First-principles data

cubic zirconium nitride, under 10 GPa / DFT-PBEsol (remark: doubtful) / ρ(300 K): 10 μΩ·cm; vs lab value: ZrN (NaCl type, Fm-3m) at ambient pressure: resistivity = 13.6 μΩ cm (298 K)
InAl3P4 [P-43m] / DFT-PBEsol / mean atomic volume: 22 Å³ per atom